DFT results

Q: What does r2SCAN+rVV10 give for the reaction SiH(NMe2)3 → SiH(NMe2)2* + NMe2* (dissociative adsorption) on clean, OH-free siloxane surface of α-quartz SiO2(0001) (1.44 nm² cell)?
A: The Si-O distance at the transition state (a bond that the reaction forms) is 1.71 Å, the N-Si distance at the transition state (a bond that the reaction forms) is 1.72 Å, the Si-N distance at the transition state (a bond that the reaction breaks) is 3.89 Å and the O-Si distance at the transition state (a bond that the reaction breaks) is 2.61 Å.